## Mg6ZnGa2 (space group C2/m)
r²SCAN results
ρλ product along the least favorable axis: 12.5 ×10⁻¹⁶ Ω m²